DFT results

According to LDA, a (110)-oriented slab of NiPt (parent-cubic {100} orientation, thickness of about 8 Å, with replacement of the outermost platinum by gold) has an electronic DOS in a window of about ±0.2 eV centered on the Fermi energy of 1.579 states/eV per atom, a spin polarization ratio near the Fermi energy of -47.20 % and a maximum spin magnetic moment on a single atom of 0.623 Bohr magnetons.
At the GGA-PBE level, the point defect V_N⁰ in CaN₂ (#139) (in the nitrogen-rich limit, using a cell of 24 atoms) shows an energy of formation of 0.09 eV.
At the r²SCAN+D3(BJ)-ATM level, an ultrathin sheet of Sn₃Se₂S₄ (#2) (1L nanosheet) shows a computed minimum direct band gap of 1.859 eV.
At the GGA-PBEsol level, an ordered Hf₀.₅Ti₀.₅NbC₂(010) slab (#12) (6.3 Å thin film) shows an electronic DOS in a window of about ±0.2 eV centered on the Fermi energy of 0.496 states/eV per atom.
At the GGA-PBEsol level, the point defect V_Ga⁰ in ordered CuGa₀.₅In₀.₅O₂ (#164) (32-atom host supercell, chemical potentials taken from the elemental phases) shows an energy of formation of 6.39 eV.
According to GGA-PBE, a ZrSiTe(100) slab (#129) (14.9 Å thin film) (remark: doubtful: it includes the strain energy of another functional's geometry) has a surface energy σ of 1.33 J/m².
When Si0.5Ge0.5 (alloy, amorphous) is measured, the optical gap is 1.43 eV (film, hydrogenated a-Si,Ge:H, about 50 at.% Ge, magnetron sputtered, Tauc plot). According to PW91, zinc-blende SiGe (F-43m) has a computed energy gap of 0.62 eV.
At the r²SCAN level, a Cs₂S₃(100) slab (#36) (7.6 Å thin film) shows a surface energy σ of 0.19 J/m².
According to GGA-PBE, the (11-20) surface of TiS (P-6m2) (6.5 Å film) has a conduction band minimum below the vacuum level of 3.80 eV.
At the GGA-PBEsol level, an ordered Hf₀.₅Ti₀.₅MoSi₂(100) slab (#12) (18.8 Å thin film) (remark: doubtful) shows an electronic DOS in a window of about ±0.2 eV centered on the Fermi energy of 0.370 states/eV per atom.
At the GGA-PBEsol level, the (100) surface of CoPdGe (P4/nmm) (3.6 Å film) shows an average nearest-neighbor distance of 2.414 Å, a film thickness t from the outermost nuclear positions of 2.248 Å and a minimum interatomic distance of 2.311 Å.
At the LDA level, the point defect As_Ge (site 3 of 4) in GeSi₂ (#8) (1 out of 12) shows a computed maximum bandgap in the neighbourhood of the Fermi energy of 0.236 eV and a computed HOMO-LUMO energy gap ΔEHL of 0.000 eV.
According to GGA-PBEsol, a marcasite-type CuSe₂(010) slab (15.3 Å thin film) has a surface energy σ of 0.27 J/m².
According to PET-OMat-S (machine-learned potential), zinc-blende Sn₀.₅Ge₀.₅ has an average volume per atom of 30.0 A^3/atom.
According to GGA-PBE, Pt3Sn (R-3m) has a computed energy gap of 0.00 eV.
According to WC, the point defect As_S (site 2 of 3) in ordered CdS₀.₇₅Te₀.₂₅ (#156) (1 out of 12) (remark: doubtful: the moment doesn't fit the electron count, so bands are partly filled on this k-mesh) has a net spin magnetisation per cell of 0.552 Bohr magnetons and a maximum spin magnetic moment on a single atom of 0.088 Bohr magnetons.